Computed values

compound & space group & case & functional & remark & calculated largest gap near EF [eV] & net magnetic moment of the simulation cell (spin only) [μ_B] & maximum atom-resolved spin moment [μ_B] \\
\hline
Al6BP7 & R3m & neutral phosphorus-site vacancy (V_P) (site 4 of 7), calculated in a cell of 56 atoms & HSE06 & doubtful & 0.674 & 0.500 & 0.048 \\